First-principles data

When Tl<sub>2</sub>YLaTe<sub>2</sub>S<sub>2</sub> in P2/m, monoclinic is calculated with PET-MAD-S 1.6 (machine-learned potential), the volume per atom is 33.1 Å³/atom.